[r²SCAN ΔSCF on r²SCAN+rVV10 geometries] NH2/NH-terminated a-Si3N4 (4.3 NH2 nm⁻², 4.3 NH nm⁻²), O atom (bonded to C and Hf; accepting an H bond from N; one of 3 alike) of intact adsorbed Hf(OMe)4, adsorption density 0.86 nm⁻² (remark: its lab check passed, but had no case like this; one small patch, and a learned potential made the glass; the surface is metastable, as it has a lower form): core-level O 1s binding energy (from the vacuum level of the adsorbate-free surface, calibrated to one measured line) = 535.49 eV